Calculated properties

GGA-PBEsol predicts that tetragonal NbAl3 (niobium trialuminide) (I4/mmm, No. 139) (D022 structure, uniaxial tension along [001] at a constant hydrostatic pressure of 4 GPa, all other stress components relaxed, stress and strain measured from the hydrostatic state) (remark: past the first instability in r2SCAN) has a true stress at 17.5% elongation of 32.7 GPa, a true stress at 20% elongation of 34.4 GPa, a true stress at 22.5% elongation of 35.4 GPa, a true stress at 25% elongation of 35.9 GPa, a true stress at 27.5% elongation of 35.9 GPa and a true stress at 30% elongation of 35.6 GPa.
r2SCAN with a full core hole gives an O atom (neighbours Ga at 1.90 Å (which has 3 O), In at 2.10 Å (6 O), In at 2.17 Å (6 O); 2.13 Å from the defect) at an O vacancy (charge 0; the missing O was bonded to 1 In and 2 Ga; nearest metals Ga at 1.5 Å, Ga at 1.7 Å, In at 2.3 Å, In at 3.5 Å and In at 3.6 Å) in a-In-Ga-O (cation ratio In:Ga = 1:1) (remark: such values missed their lab check; a learned potential made the glass) an O K-edge absorption onset shift relative to the same atom without the defect of -1.01 eV and an O K-edge absorption centroid shift relative to the same atom without the defect of -0.19 eV.
BEEF-vdW on rescaled rev-vdW-DF2 geometries gives outward diffusion of B at the W(110) surface (1.8 B atoms/nm², from its most stable site 2.15 to 4.3 Å deep to that up to 2.15 Å deep) (remark: not checked against measurements) a zero-point-exclusive overall barrier height of 1.69 eV.
rev-vdW-DF2 gives an adatom of Ga on free-standing monolayer 2H-MoS2 (remark: depends on the cell's size; a carrier spreads over the cell; not checked against measurements) a binding energy of the free neutral atom to the sheet (positive if bound) of 1.42 eV.
r2SCAN ΔSCF on HSE06 geometries gives an O atom (bonded to 3 Hf at 2.00 to 2.21 Å; 1.8 Å from the defect's centre; 1.8 Å into the amorphous HfO2 from the interface) at an O vacancy (charge +2; 1.8 Å into the amorphous HfO2 from the interface) in a stack of amorphous InGaZnO4 capped with amorphous HfO2 (remark: atoms' shifts narrowly missed their lab check; one small model of the interface) a ΔE_B(O 1s) relative to the same atom in the defect-free system of 1.01 eV.
HSE gives In-site Ga adjacent to a vacancy on the In sublattice (Ga_In–V_In) in c-diindium trioxide (at In sites with 6 O neighbors (average 2.19 Å) and 6 O neighbors (average 2.19 Å), spin moment 1 μB in the -2 charge state and 0 μB in the -3 charge state, with the -3 charge state in a metastable structure) (remark: one charge is never the lowest (negative U)) an offset ΔQ of the potential energy curve minima for charge states -2 and -3 of 3.36 amu^½ Å and a largest atom displacement on changing charge state, -2/-3 of 0.21 Å.
HSE06 on r2SCAN geometries predicts that a Zn atom (bonded to 4 O at 1.92 to 2.01 Å) in amorphous Ga-Zn oxide (Ga:Zn = 1:5) (defect-free, quenched sample 5) (remark: such values missed their lab check; a learned potential made the glass) has a C_Q (e²qQ/h) of ⁶⁷Zn of 11.6 MHz.
r²SCAN gives diffusion of the Mo self-interstitial along the coincidence interface of tetragonal MoSi2(110) with N-terminated wurtzite AlN(000-1) (coincidence-site match of 4:9 surface cells, θ = 0.1°, AlN strain -2.8%, -3.1%) (remark: this method missed its lab check; an idealized interface; the defect's lowest form includes an antisite, and might come apart) an activation energy for migration along [-111] of 2.32 eV, a migration activation energy in-plane, at right angles to [-111] of 2.32 eV, a lowest-direction migration energy relative to bulk of 0.94 eV and a migration barrier in the easiest direction minus the bulk's, plus the segregation energy of -6.20 eV.